Compound  Symmetry  System  Method  Work function [eV]  experiment
rock-salt ScN  Fm-3m  (110) surface, 11.1 Å film  DFT (PBEsol)  3.19  -
ThS  Fm-3m  (110) surface, 4.0 Å film  DFT-LDA  3.27  ThS (Fm-3m): work function 3.4 eV (Richardson value, A = 100 A/cm2K2, thermionic emission)
TiMo  -  (010) slab, roughly 9 Å in thickness, corresponding to a {110} face of the cubic parent  r2SCAN meta-GGA  4.72  -
NiP2  -  (001) film, about 14 Å thick  DFT (PBE)  4.91  -